DFT results

At the r²SCAN level, Ag$_{2}$MgBa$_{2}$ [No. 12] shows a ratio of absorption cross-section to particle volume for a small sphere suspended in water at wavelengths of 400 to 700 nm of 40 μm²/μm³ and a ratio of absorption cross-section to particle volume for a small sphere suspended in water at wavelengths of 700 to 1350 nm of 5.8 μm²/μm³. According to r²SCAN, PtScB$_{4}$ [No. 55] has an imaginary part of the interband dielectric function at 0.5 eV of 43, an imaginary part of the interband dielectric function at 0.75 eV of 42, an imaginary part of the interband dielectric function at 1 eV of 29, an imaginary part of the interband dielectric function at 1.25 eV of 21, an imaginary part of the interband dielectric function at 1.5 eV of 16 and an imaginary part of the interband dielectric function at 2 eV of 11. At the r²SCAN + spin-orbit coupling level, PbCs$_{2}$BrCl$_{3}$ [No. 107] shows a spin-orbit-induced spin splitting in the valence band of 0.00 meV, a VB spin-splitting coefficient α of 0.10 eV Å, a conduction-band spin splitting Δ$_{c}$ of 0.00 meV and a CB spin-splitting coefficient α of 0.14 eV Å. At the r²SCAN level, NaBa2NpO6 [Fm-3m] shows an E$_{hull}$ of 0.0 meV per atom, an E$_{coh}$ of 5.55 eV/atom, a calculated density of 6.69 g/cc and a SOC-corrected formation energy of -2.943 eV/atom. According to r²SCAN, Mg13In16 [I-43m] has a mean Mg Bader volume of 9.5 Å^3 and a mean In Bader volume of 35.4 Å^3. According to r²SCAN, MgZr3Zn2 [P4/mmm] has a minimum Zr–Zn interatomic distance of 2.88 angstrom and a minimum Mg–Zr interatomic distance of 3.03 angstrom. At the r²SCAN+rVV10 level, RhNaKCl$_{6}$ [No. 149] shows an average on-site plus induced spin moment μ$_{s}$ per Rh of 1 μ_B. At the r²SCAN level, Sn$_{2}$Rh$_{2}$Hf [No. 59] shows a mean Hf Bader volume of 14.0 Å^3, a mean Rh Bader volume of 20.5 Å^3 and a mean Sn Bader volume of 21.0 Å^3. At the r²SCAN level, scheelite-type rubidium periodate shows a Pugh's ratio B/G of 2.08, a longitudinal sound velocity of 3.05 km s⁻¹, a transverse acoustic velocity of 1.65 km s⁻¹, a mean sound velocity v$_{m}$ of 1.84 km s⁻¹, a Debye temperature (Θ$_{D}$) of 205 K and a lower limit of lattice thermal conductivity of 0.50 W/m·K. According to r²SCAN, Mn$_{2}$WTa$_{3}$ [No. 123] has a ΔE$_{f}$ of -0.07 eV/atom. According to r²SCAN, RhLaSi$_{2}$ [No. 166] has a principal component of the electric field gradient at the silicon site of 0.83 ×10²¹ V/m² and an asymmetry parameter η of the Si EFG tensor of 0.01. According to HSE06, CrVO4-type titanium(III) phosphate has a largest unsigned sphere-projected magnetic moment among titanium sites of 0.69 μ_B. At the r²SCAN + spin-orbit coupling level, C$_{11}$H$_{13}$N$_{5}$O$_{5}$ [No. 1] shows a spin-orbit-induced spin splitting in the valence band of 0.00 meV and a conduction-band spin splitting Δ$_{c}$ of 0.00 meV. At the r²SCAN level, GaIn$_{2}$Ag$_{4}$Ca [No. 166] shows a ħω_p of 6.08 eV, an rms band velocity at the Fermi level of 9.26 ×10⁵ m/s, a ρλ of 12.6 ×10⁻¹⁶ Ω m², a lowest plasma frequency ω$_{p}$ of 5.38 eV, a maximum Drude plasma frequency of 6.40 eV and a resistivity–mean free path product along the best axis of 11.4 ×10⁻¹⁶ Ω m². At the r²SCAN level, InNiSe$_{2}$ [No. 9] shows a C$_{44}$ of 30.2 GPa, a C$_{55}$ of 25.5 GPa, a C$_{66}$ of 7.4 GPa, a C$_{15}$ of 3.3 GPa, a C$_{25}$ of 1.2 GPa and a C$_{35}$ of 0.5 GPa. At the r²SCAN level, NbTi$_{2}$C [No. 12] shows an imaginary part of the interband dielectric function at 3 eV of 18 and an imaginary part of the interband dielectric function at 5 eV of 10. At the r²SCAN level, Ir$_{3}$Si$_{7}$ [No. 229] shows a Pugh's ratio B/G of 1.63, a longitudinal sound velocity of 6.56 km s⁻¹, a transverse acoustic velocity of 3.81 km s⁻¹, a mean sound velocity v$_{m}$ of 4.23 km s⁻¹, a Debye temperature (Θ$_{D}$) of 514 K and a lower limit of lattice thermal conductivity of 1.3 W/m·K. At the r²SCAN level, AlPdTb [No. 189] shows a ΔE$_{f}$ of -0.92 eV/atom. At the r²SCAN level, Mn3Pd4Ga [I4/mmm] shows a ΔE$_{f}$ of -0.56 eV/atom. At the HSE06 level, PtAg$_{3}$Br$_{6}$F$_{2}$ [No. 12] shows a calculated lowest direct bandgap of 0.05 eV. At the r²SCAN level, Ag$_{3}$PdCa$_{3}$ [No. 12] shows a per-atom electron population of the occupied Pd(4d) states of 9.7, an occupied Pd 4d band centre relative to E$_{F}$ of -2.58 eV, a per-atom electron population of the occupied Ag(4d) states of 9.9 and an occupied Ag 4d band centre relative to E$_{F}$ of -5.04 eV. At the r²SCAN level, NbWMo4 [C2/m] shows a spectral reflectance R(λ) at 450 nm of 60 %, a spectral reflectance R(λ) at 550 nm of 56 %, a spectral reflectance R(λ) at 633 nm of 60 % and a spectral reflectance R(λ) at 650 nm of 61 %. At the r²SCAN level, BiIn$_{6}$Zn [No. 12] shows an imaginary part of the interband dielectric function at 3 eV of 6.8 and an imaginary part of the interband dielectric function at 5 eV of 1.3. According to r²SCAN, K5NbO5 [C2/c] has an E$_{hull}$ of 0.0 meV per atom, an E$_{coh}$ of 4.34 eV/atom and a calculated density of 3.00 g/cc.